PBEsol gives SmNd intermetallic (space group P6_3/mmc) (remark: doubtful) a Fermi-surface average of vF of 0.582 10⁵ m/s.